First-principles data

r²SCAN+rVV10 gives initially bare NiAl(110), after adsorbing 4.3 O per nm² (0.92 nm² cell) (remark: from a provisional projection) a mean O-Ni ICOHP (added O bonded to 2 Al and 1 Ni) of -2.12 eV, a mean O-Ni bond order ICOBI (added O bonded to 2 Al and 1 Ni) of 0.27, a mean O-Al ICOHP (added O bonded to 2 Al and 1 Ni) of -6.15 eV and a mean O-Al bond order ICOBI (added O bonded to 2 Al and 1 Ni) of 0.60.